Calculations on AlCuIrNb in F-43m with optB88-vdW (remark: without LO-TO splitting) yield a highest optical phonon frequency at Γ of 264 cm⁻¹.